Computed values

Q: What does PBEsol give for interstitial H in BN (space group F-43m) (neutral, 1 unpaired electron) (remark: from a small supercell, whose images affect the defect strongly)?
A: The distance from H to N (the nearest N) is 1.05 Å, the stretching force constant between H and N (the nearest N) is 19.4 eV/Å², the distance from H to B (the nearest B) is 1.31 Å, the stretching force constant between H and B (the nearest B) is -0.9 eV/Å², the distance from H to B (the 2nd to 4th nearest B) is 2.01 Å and the stretching force constant between H and B (the 2nd to 4th nearest B) is 3.7 eV/Å².